Simulation summary

uncovered Pt(111) surface, etch step XeF2(g) → F (on 1 Pt) + XeF (on 1 Pt) (XeF2 breaking its Xe-F bond), 1.07 nm² supercell | r2SCAN+rVV10 (remark: a structure isn't fully relaxed) | interatomic F-Xe distance in the activated complex (bond cleaved by the reaction): 2.29 Å | lower bound for the TS imaginary mode (magnitude): 110 cm⁻¹
α-cristobalite SiO2(101) surface with 4.9 OCH3 groups per nm², N atom (in C6H6N; bonded to H and C, and to C of the surface; accepting an H bond from O, donating an H bond to O) of reacted aniline (split into C7H9N (with CH3 from the slab, with no bond to the surface) and H (on O)), adsorbed at a surface density of 0.61 × 10¹⁴ per cm² | r2SCAN+rVV10 (remark: other products may be lower) | r(N-H): 1.02 Å | r(N-C): 1.40 Å | bond length between adsorbate N and surface C: 1.46 Å | H-to-acceptor distance in the hydrogen bond received from oxygen: 1.75 Å | hydrogen-bond distance from the donated H to the O acceptor: 1.98 Å | height above the topmost non-hydrogen atom of the adsorbate-free surface: 0.5 Å
O on N's site beside O on N's site in free-standing monolayer h-BN | r2SCAN+rVV10 (remark: depends on the cell's size; not checked against measurements) | formation energy when neutral (from O2 gas and N2 gas): 0.83 eV
gaseous Mn(iPr-amd)2, name: bis(N,N'-diisopropylacetamidinato)manganese | ωB97X-D3(BJ) | ZPE: 13.346 eV
wurtzite Al0.75Sc0.25N with Ti on 8.33% of the cation sites and C on 8.33% of the anion sites, stress-free, one quasi-random Al32Sc12Ti4C4N44 cell, lowest unconstrained path found for polarization reversal in 48 formula units | LDA (remark: not checked against measurements) | ΔEsw (switching barrier): 62.1 meV per formula unit
am-HfO2 with a surface OH concentration of 6.7 per nm², C atom (in C6H16HfN2; bonded to 2 H, N and C; one of 2 alike) of the adsorbed product of the step O-H* + O-Hf(NEtMe)3* → (O)2Hf(NEtMe)2* + HNEtMe (earlier: Hf(NEtMe)4 binds at O-H and loses NEtMe as HNEtMe), adsorbed at a surface density of 0.84 × 10¹⁴ per cm² | r2SCAN on r2SCAN+rVV10 geometries (remark: one small patch, and a learned potential made the glass; the product may have lower forms) | initial-state Bader charge of C (no core hole): 0.38 e | final-state partial charge on C from Bader analysis, including the charge of the core hole: -0.72 e | change in adsorbate Bader electron population from the ground state to the core-hole state (overestimates electron transfer): 0.14
zinc-blende GaAs (F-43m), Be on Ga's site next to a vacancy of As, net spin 0 μB at charge +2 and 1 μB at charge +1 | HISS + one-dimensional multiphonon theory with HSE06 coupling (remark: one charge is never the lowest (negative U); such values missed their lab check badly, and real capture can be far faster) | hole-capture cross section of the +1 charge state at 300 K, direct multiphonon process: 1e-16 cm²
MgZn3Se4 (P-43m, No. 215), Sn_Se center, chemically ordered alloy | r2SCAN (remark: the spin is unsure) | unpaired-spin count for q = +3: 1 | unpaired-spin count for q = +1: 1 | unpaired-spin count for q = -1: 1
rutile SnO2 (P42/mnm, No. 136), Sb_Sn–N_O center, charge 0, Cs symmetry, local vibrational mode: the only one | RPBE at r2SCAN's lattice (remark: its lab check passed, but had no case like this) | harmonic vibrational wavenumber: 864 cm⁻¹
unfunctionalized NiAl(110), ordered monolayer of the thiol C4H10S (R-SH → RS* + ½ H2, R = butyl) | rev-vdW-DF2 (remark: not checked against measurements; a small difference, which magnifies errors) | incremental reaction energy per added molecule (3.46 → 4.33 nm⁻², negative if exothermic): -1.6 eV
hydrogen-terminated germanium (111) with one hydrogen atom on every surface atom, band of the rock of CH3 bonded to Si (the 3rd highest in wavenumber of 3 such; one mode per cell) at the reacting site after the step Ge-H* + SiMe3(NMe2) → Ge-SiMe3* + HNMe2, 1.2 nm² surface cell | rev-vdW-DF2 (remark: not checked against measurements; the product may have lower forms) | infrared intensity I⊥ (per cell, field perpendicular to the surface plane): 0.0 km/mol
ZrB2 (P6/mmm, No. 191), Hf diffusion via vacancies, Zr-site substitutional–vacancy pair, vacancy also on the Zr site | optB86b-vdW on r2SCAN geometries (remark: not checked against measurements; activation energies built on it missed their lab check) | in-plane migration barrier, (001) plane: 6.15 eV | upper bound on the barrier to 3D long-range migration, Em: 8.30 eV | highest saddle-point energy for solute jumps, relative to the most stable solute–vacancy pair: 6.15 eV
non-crystalline In–Ga–Zn oxide with [In]:[Ga]:[Zn] = 1:1:4, O atom (bonded to 1 Ga and 2 Zn at 1.82 to 1.98 Å), defect-free, melt-quenched sample 6 | HSE06 on r2SCAN geometries (remark: such values missed their lab check; a learned potential made the glass) | ¹⁷O quadrupole coupling C_Q (eQV_zz/h): 4.92 MHz
InGaZnO4 in the R3m structure with 11.1% Mn occupancy of the Zn positions (dopant density 1.4×10²¹ cm⁻³), non-SOC calculation, crystal with distinct Ga and Zn layers, ordered array of charge-neutral dopants, undoped lattice constants from r2SCAN | LAK on r2SCAN geometries (remark: not checked against measurements; the valence band edge is ill-defined) | calculated ⟨E⟩ of the 3rd-lowest majority-spin impurity band in the gap w.r.t. the valence band top: 1.70 eV | calculated bottom of the third-lowest majority-spin impurity band in the gap (above the valence band edge): 1.66 eV | calculated top of the third-lowest majority-spin impurity band in the gap (above the valence band edge): 1.73 eV | third-lowest in-gap impurity band occupancy, majority channel: 100 % | share on Mn of the third-lowest majority-spin impurity band in the gap: 71 % | share on Mn's neighbors of the third-lowest majority-spin impurity band in the gap: 17 %
the reaction Ru(cymene)(tmm)* → Ru(CH2C(CH)CH2)(cymene)* + H* on Ru(0001) precovered with 7.5 O per nm², 1.59 nm² cell, cymene: p-cymene, tmm: trimethylenemethane | rev-vdW-DF2 | dTS(C-H), breaking bond: 1.66 Å | ν‡ (magnitude of the imaginary frequency, fixed slab): 760 cm⁻¹ | Q_ads^TS (Bader, net): 0.29 e | change in forward activation energy on including zero-point energy: -0.14 eV
TiSi2 (Fddd, No. 70), Cd_Si center | r2SCAN (remark: not checked against measurements) | dissolution energy of Cd with elemental bulk Cd and Si as reference states: 2.30 eV
a-Si2N2O (1.7 NH2 nm⁻², 3.4 OH nm⁻², 3.4 NH nm⁻²), etch step (*O)Si(OH)3 + H2O(g) + H2O(g) → *OH + H2O(g) + Si(OH)4(g) (H2O breaking the last Si-O back bond, with a second H2O as the proton's relay; once the site has reacted with 2 H2O), reaction site: Si, initial bonds to O: 1.62, 1.63, 1.63 and 1.68 Å, bond broken: 1.68 Å, cell area: 1.18 nm² | HSE06-D3(BJ)//r2SCAN+rVV10 (remark: its edge-sharing tetrahedra may be unusually reactive; one patch of a glass that a learned potential made; one site of one small amorphous model; the surface is metastable, as it has a lower form) | calculated E_LUMO − E_HOMO of the reacted thin slab (surface states counted, any gas product removed): 5.17 eV | highest occupied eigenvalue of the reacted slab, referenced to the vacuum level, with no gas-phase products present: -6.16 eV | slab LUMO energy vs. vacuum after reaction, with any gas-phase product removed: -0.98 eV
C (Fd-3m), Hf on C's site, charge -1, spin 1/2, about D2d symmetry, nucleus: C with 4 C at 1.54 Å, 5.28 Å from the atom with the most spin, mean of 8 alike | DD-PBE0 on HSE06 geometries | isotropic HFCC for ¹³C: 4.54 MHz | b(¹³C) (where A∥ = a + 2b): 0.09 MHz | site spin magnetisation (Voronoi-cell integration): 0.002 electrons
aqueous-phase scission of the Si-O linkage by H2F3⁻ in the Si(OSiH3)(CH3)2-OSiH3 cluster representing an organosilicate low-κ dielectric, extra explicit waters: 3, etchant: 1 M, mechanism: associative | ωB97M-V/SMD//B3LYP-D4 (remark: this method missed its lab check) | electronic energy of the pre-reaction complex with respect to the separated reactants: -30.0 kJ mol⁻¹ | electronic energy of the first saddle point (Si–F bond making with 2 H transfers) relative to the separated-reactant asymptote: 8.4 kJ mol⁻¹ | electronic energy of the adduct intermediate relative to the separated reactants: -3.2 kJ mol⁻¹ | ΔE(TS2, Si–O cleavage) relative to separated reactants: 0.6 kJ mol⁻¹ | product complex (PC) electronic energy relative to infinitely separated reactants: -39.9 kJ mol⁻¹
the third transition state in the aqueous cleavage of the Si-O bond of Si(OH)3-OC2H5 (a cluster model of deposited SiO2) by HF, 3 further explicit waters, etchant at 1 mol/L, associative path; at this point: Si-O breaks | ωB97M-V/SMD//B3LYP-D4 | Wiberg bond index (WBI) for the Si-O bond to the departing group: 0.23 | partial charge on the central Si from IAO population analysis: 1.95 e | IAO atomic charge on the departing O atom: -0.59 e
single Pt adatom on 1.5% biaxially tensile-strained Ti(0001) | r2SCAN+rVV10 (remark: this method missed its lab check on metal adatoms) | Ead, free-atom reference (negative for exothermic adsorption): -7.203 eV
rs-AlN with 4.17 cation% B and 4.17 cation% Y, zero stress, one Al44B2Y2N48 special quasirandom structure (SQS) | HSE06 on r2SCAN+rVV10 geometries (remark: this method missed its lab check) | calculated Eg (counting any defect levels): 4.62 eV
hydroxylated α-Al2O3(0001), with 15.3 bridging OH per nm², Sb atom (in C4H12N2Sb; bonded to 2 N, and to O of the surface) of the adsorbed product of the step O-H* + Sb(NMe2)3 → O-Sb(NMe2)2* + HNMe2, coverage 0.73 per nm² | HSE06 ΔSCF on r2SCAN+rVV10 geometries (remark: not checked against measurements; the product may have lower forms; less sure, as electrons probably drifted into a level that the hole pulls down) | core-level Sb 3d5/2 binding-energy shift (relative to Sb bonded to 3 N in gaseous Sb(NMe2)3): -0.64 eV
cubic BAs (F-43m), interstitial H, charge 0, C3v symmetry, local vibrational mode: the 3rd highest of 4, mostly of atoms other than the defect's H, in a phonon gap | r2SCAN (remark: its lab check passed, but had no case like this; less sure, as it changed much with one k-point) | harmonic vibrational wavenumber: 599 cm⁻¹ | harmonic vibrational frequency of the deuterated defect (H → D): 590 cm⁻¹
amorphous In-Zn oxide (In:Zn = 1:1), Zn atom (bonded to 4 O at 1.95 to 2.10 Å), defect-free, quenched sample 7 | HSE06 on r2SCAN geometries (remark: such values missed their lab check; a learned potential made the glass) | C_Q(⁶⁷Zn): -18.9 MHz
NbAl3 (I4/mmm), Co on Nb's site | r2SCAN (remark: not checked against measurements) | dissolution energy of Co with elemental bulk Co and Nb as reference states: 1.97 eV
RhSi (Pnma, No. 62), Br trapped at a vacancy of Rh, Br coordinated by 6 Si and 1 Rh | r2SCAN+rVV10 on rescaled r2SCAN geometries (remark: not checked against measurements; the lowest interstitial has a host atom off its site, which may take a high barrier to reach; the small cell strains the interstitial, raising its energy) | binding energy of interstitial bromine to the vacancy excluding ZPE (positive for attraction): 3.46 eV | vacancy trap binding energy for the bromine interstitial (attraction positive, r2SCAN ZPVE included): 3.46 eV
AlAs (F-43m, No. 216), tensile axis ∥ [210], all other σij = 0 | r2SCAN | length of the most stretched Al–As bond at 0% tensile strain: 2.457 Å | length of the most stretched Al–As bond at 1% tensile strain: 2.464 Å | length of the most stretched Al–As bond at 2.5% tensile strain: 2.474 Å | length of the most stretched Al–As bond at 5% tensile strain: 2.493 Å | length of the most stretched Al–As bond at 7.5% tensile strain: 2.514 Å | length of the most stretched Al–As bond at 10% tensile strain: 2.539 Å
a Si dangling bond (backed by three O) near the interface of SiO2 on Si(110), 4.3 Å into the amorphous SiO2 from interface 2, total charge 0, reaction: Si-H + HCl → Si-Cl + H2 | r2SCAN+rVV10 + transition-state theory with a kT/h prefactor (remark: one path at one site in one model; not checked against measurements) | common logarithm of the zero-point-corrected back-reaction rate in s⁻¹ at 125 °C: -19.0 | common logarithm of the zero-point-corrected back-reaction rate in s⁻¹ at 400 °C: -5.7
a free-standing (110) film of 8 cation layers cut from cubic (Fm-3m) ZrO2, with 3 H2O taken up on each face per 36 Å² cell | r2SCAN+rVV10 (remark: not checked against measurements; the film left that phase as it relaxed, and what it became depends on the search; some molecules are loosely bound and turn easily; sensitive to the arrangement of H) | average cation Bader charge in cation layer 1 (counted from the surface with the higher vacuum level): 2.69 e | average cation Bader charge in cation layer 2 (counted from the surface with the higher vacuum level): 2.68 e | average cation Bader charge in cation layer 3 (counted from the surface with the higher vacuum level): 2.68 e | average cation Bader charge in cation layer 4 (counted from the surface with the higher vacuum level): 2.68 e | average cation Bader charge in cation layer 5 (counted from the surface with the higher vacuum level): 2.68 e | average cation Bader charge in cation layer 6 (counted from the surface with the higher vacuum level): 2.68 e
gaseous CF3CH2CHF2, name: 1,1,1,3,3-pentafluoropropane | G0W0@ωB97X-D3(BJ)//ωB97X-D3(BJ) (remark: not checked against measurements) | EB of occupied level 18 (numbered from the HOMO, degenerate levels grouped): 39.6 eV | EB of occupied level 19 (numbered from the HOMO, degenerate levels grouped): 41.4 eV
wurtzite AlN (P63mc), Be on Al's site next to Y on Al's site, charge 0, spin 1/2, about C1 symmetry, nucleus: Al with 4 N at 1.88 to 1.90 Å, 4.37 Å from the atom with the most spin | r2SCAN on HSE06 geometries (remark: the isotropic part lacks core polarization) | a_iso(²⁷Al): 16.2 MHz | ²⁷Al dipolar hyperfine coupling b (A∥ = a_iso + 2b): 4.11 MHz